Experiment gives ZnMoO4 (P-1) a formation enthalpy of -1.9687 eV/atom. At the hybrid DFT (HSE06) level, alpha-zinc molybdate shows an E$_{f}$ of -1.84 eV atom⁻¹.